Calculated properties

Cs4CaCd3Cl12 in Im-3m | HSE06 hybrid DFT | bandgap calculated with spin–orbit coupling (SOC): 4.10 eV
scandium platinum antimonide ScPt6Sb in P4/mmm | HSE06 hybrid DFT | bandgap calculated with spin–orbit coupling (SOC): 0.00 eV
Hf2ZrCo2Pd2As4 in Pm | r2SCAN meta-GGA | bandgap calculated with spin–orbit coupling (SOC): 0.00 eV
AgSbSe2 in Cm | HSE06 hybrid DFT | bandgap calculated with spin–orbit coupling (SOC): 0.00 eV [experiment: AgSbSe2 (Fm-3m): band gap = 0.58 eV (298 K)]